Simulation summary

crystal  space group  theory  result
SnAl2Br6  R3, No. 146  HSE06+D3  theoretical density 3.411 g/cm^3; ⟨dNN⟩ 2.441 angstrom; lattice parameter along the a axis 6.904 angstrom; lattice constant c 23.08 angstrom; average nearest-neighbor distance for bromine atoms 2.365 angstrom
CrMoPt2Pd2  Pmm2  GGA-PBEsol  theoretical density 14.70 g/cm^3; ⟨dNN⟩ 2.663 angstrom; lattice parameter along the a axis 2.708 angstrom; lattice parameter b 3.852 angstrom; lattice constant c 16.26 angstrom; mean nearest-neighbour (NN) distance of chromium for a coordination number of 12 2.694 angstrom
GaPd6CaSr  Cm, No. 8  r²SCAN  theoretical density 8.297 g/cm^3; ⟨dNN⟩ 2.610 angstrom; lattice parameter along the a axis 9.844 angstrom; lattice parameter b 5.728 angstrom; lattice constant c 6.140 angstrom; lattice parameter β (conventional cell) 104.9 deg
AgAu7CuSn2  Cm  r²SCAN  theoretical density 14.40 g/cm^3; ⟨dNN⟩ 2.734 angstrom; lattice parameter along the a axis 14.63 angstrom; lattice parameter b 4.379 angstrom; lattice constant c 6.434 angstrom; lattice parameter β (conventional cell) 90.63 deg